crystal  symmetry  case  functional  result
Br1 In1 Te1  P2₁/c, monoclinic  -  r²SCAN+rVV10  formation energy per atom -0.69 eV/atom
Y3SnSe2  C2/c  -  DFT-r2SCAN  formation energy per atom -1.68 eV/atom
In3 S4  R3̄m, rhombohedral  (0001) slab  r²SCAN+rVV10  surface energy γ 0.14 J/m²
Ag2 Cr1 F8  P1̄, triclinic  -  DFT-r2SCAN  volume 12.7 A^3/atom
Cd4 Mg1 O5  I4̄, tetragonal  (210) slab  r²SCAN+rVV10  surface energy γ 1.19 J/m²
Cd1 Mg2 S5 Zn2  Cmc2₁, orthorhombic  -  DFT-r2SCAN  magnetic moment 0.00 Bohr magnetons per atom
Ba1 Hg1  Pm3̄m, cubic  -  the Boltzmann equation for a metal (on r²SCAN's electron-phonon coupling, with PBEsol's spin-orbit correction)  electronic mean free path ℓ at T = 300 K from r²SCAN, with any spin–orbit coupling correction included 6.3 nm; r2SCAN electron-phonon resistivity at 300 K, SOC-corrected where applicable 27.37 μΩ cm; r2SCAN resistivity of a square wire of width 8 nm at 300 K, including any spin-orbit correction 38.9 μΩ cm; electron transport relaxation time τtr at 300 K (Drude model, r2SCAN, incl. any SOC correction) 8.7 fs; ratio of the largest to the smallest principal resistivity 1.00; phonon-limited electrical resistivity at 300 K in the lowest-resistivity direction 27.37 μΩ cm
Co3 Cu3 O12 Te2  R3̄, rhombohedral  -  r²SCAN+U with independent particles and r²SCAN+U's gap, at long wavelengths  independent-particle birefringence Δn in the long-wavelength limit 0.070; independent-particle refractive index in the long-wavelength limit 2.20